{"compound": "TlInCl6", "space_group": "C2", "method": "rev-vdW-DF2", "remark": "doubtful", "harmonic average of the effective mass of holes over crystal directions [m0]": 2.544}